First-principles data

compound  space group  case  functional  remark  result
Ga2AlN3  P3m1  (11-20) surface, 9.5 Å film  HSE06@PBE  -  E_vac − E_VBM 6.61 eV
1T-VTe2  P-3m1  -  optB86b-vdW  -  D(E) averaged from about 0.2 eV below to about 0.2 eV above EF 0.718 states/eV per atom; avg. Fermi velocity vF 3.159 10⁵ m/s; spin polarisation of the electronic states near the Fermi level -1.77 %; maximum site-projected spin moment 0.626 μ_B
SnPbSe2Te  R3m  two-dimensional (2D) nanosheet, 1 layer  rev-vdW-DF2  -  average nearest-neighbor distance ⟨dNN⟩ 2.843 angstrom; thickness between the outermost atoms 7.602 angstrom; a-axis length 4.079 angstrom
ordered SnS1.5Se0.5  Cm  two-dimensional (2D) nanosheet, 2 layers  PBE+D3  doubtful  E_vac − E_VBM 6.12 eV